reaction Ru(C6H6)* + O* → Ru(cyclo[CCHCHCHCHCH])* + OH* on Ru(10-11)
functional: optB88-vdW//rev-vdW-DF2
remark: the same calculation in rev-vdW-DF2 missed its lab check
activation barrier from the separately adsorbed reactants: 1.58 eV

polar Pca2₁ phase of ZrO2 with 6.25 cat.% Ti, uniform switching through the tetragonal structure, (111) film, ε_biax = +3%, one quasirandom Zr30Ti2O64 cell
functional: r²SCAN+rVV10
remark: this method missed its lab check; the polar phase is strongly distorted; real films switch at far lower fields
intrinsic coercive field from the path's steepest slope (forward): 6.9 MV/cm
intrinsic coercive field from the path's steepest slope (backward): 3.4 MV/cm

β-phase Si3N4(0001) with mixed surface termination, 6.0 NH2 plus 6.0 NH per nm², etch step (*N)2SiF2 + H2O(g) → (*N)SiF2(OH) + *NH (H2O breaking the Si-N back bond; once the site has reacted with 1 HF; the site also has a dative bond to *NH2), surface area of 1.50 nm² per cell
functional: transition-state theory on RPBE//r²SCAN+rVV10
remark: r2SCAN+rVV10 missed its lab check on barriers; a higher saddle may lie on the way
log10 of the rate of crossing the barrier in s⁻¹ (from the gas at 1 Torr, per free site, 25 °C): -18.9
log10 of the rate of crossing the barrier in s⁻¹ (from the gas at 1 Torr, per free site, 250 °C): -10.2
log10 of the rate of crossing the barrier in s⁻¹ (from the gas at 1 Torr, per free site, 600 °C): -5.5

Ti(C2H5)I3 adsorbate on γ-phase TiAl(110) with Al termination
functional: rev-vdW-DF2
shortest bond from adsorbate Ti to surface Al: 2.74 Å
shortest bond from adsorbate Ti to surface Ti: 2.76 Å
shortest bond from adsorbate C to surface Al: 2.16 Å
shortest bond from adsorbate I to surface Al: 2.71 Å
Ti-C bond length within the adsorbate: 2.40 Å
Ti-H bond length within the adsorbate: 2.10 Å

2H-MoS2 (P63/mmc) with V on 12.5% of the Mo sites (2.3×10²¹ cm⁻³), bulk layered crystal, periodic array of neutral dopants, at the undoped r2SCAN+rVV10 lattice, no spin-orbit coupling
functional: LAK on r²SCAN+rVV10 geometries
remark: not checked against measurements
mean energy of the V d level in the conduction band (above the valence band edge): 1.67 eV
bottom of the V d level in the conduction band (above the valence band edge): 1.00 eV
top of the V d level in the conduction band (above the valence band edge): 2.30 eV
filling of the V d level in the conduction band: 0.0 %
share on V of the V d level in the conduction band: 39 %

Ca1 Ga1 N1 (P4/nmm, #129), r2SCAN-relaxed structure
functional: HSE06 + Boltzmann transport with a constant mean free path
remark: the same calculation in r2SCAN missed its lab check; so anisotropic that a polycrystal's value can lie far from the mean
apparent carrier density from the size of the mean Hall coefficient at 295 K: 1.02 ×10²² cm⁻³
Hall mobility at 295 K per nm of mean free path: 2.43 cm²/(V s)

α-Al2O3 (0001) (hydroxylated, bridging OH: 15.3 nm⁻²), surface O atom (bonded to H and 2 Al, and to Br of the adsorbate; donating 2 H bonds to O; 0.1 Å above the adsorbate-free surface's top heavy atom) beside intact adsorbed BrF3, coverage 0.73 × 10¹⁴ cm⁻²
functional: r²SCAN on r²SCAN+rVV10 geometries
Bader charge of O (ground state): -1.35 e
Bader charge of O (with the core hole, counting its charge): -0.91 e

amorphous ternary oxide containing indium and gallium in a mole ratio of 2 to 1, In atom (bonded to 6 O; 3.92 Å from the defect) at an O vacancy holding one H (charge +1; as H on metal; the missing O was bonded to 3 In and 1 Ga; nearest metals In at 2.1 Å, Ga at 2.1 Å, In at 2.4 Å, In at 2.6 Å and In at 3.3 Å)
functional: r2SCAN
remark: such values missed their lab check, which had only other elements; a learned potential made the glass
quadrupole coupling C_Q of ¹¹⁵In: 118 MHz
field-gradient asymmetry η: 0.28

unsupported (111) nanosheet comprising 5 cationic layers of orthorhombic Pca21-Hf0.5Zr0.5O2, polar c axis, alternating Hf/Zr planes, 2 × (O → 2 F) per 45 Å² surface cell on each side
functional: r²SCAN+rVV10
remark: not checked against measurements
mean cation Bader charge in cation layer 1 (counted from the polarization's positive face): 2.69 e
mean cation Bader charge in cation layer 2 (counted from the polarization's positive face): 2.67 e
mean cation Bader charge in cation layer 3 (counted from the polarization's positive face): 2.67 e
mean cation Bader charge in cation layer 4 (counted from the polarization's positive face): 2.68 e
mean cation Bader charge in cation layer 5 (counted from the polarization's positive face): 2.70 e

C2H6 adsorbed on Si(100)-(2×1), with one Cl on each dimer atom, coverage 0.85 per nm², intact
functional: HSE06-D3//r²SCAN+rVV10
remark: not checked against measurements
adsorption energy (negative if bound): -0.18 eV

substitutional W on Si sites at the (103)[010] symmetric tilt grain boundary of C11b-WSi2, energetically preferred site, antisite coverage of one per 1.00 nm²
functional: r2SCAN
shortest W-Si distance from the antisite atom: 2.54 Å
shortest W-W distance from the antisite atom: 2.62 Å
Bader charge of the W antisite atom: 0.31 e
Voronoi volume of the W antisite atom: 14.0 Å³

hydrogen-terminated GaN(0001) surface, reaction InCH3(g) + H* → InH(CH3)* (insertion in a surface bond) at a surface Ga atom, H-covered to 0.75 monolayer, 1.05 nm² periodic surface cell
functional: r²SCAN+rVV10
remark: not checked against measurements; other bonds change too
reaction energy (from the separated reactants to the product): -2.21 eV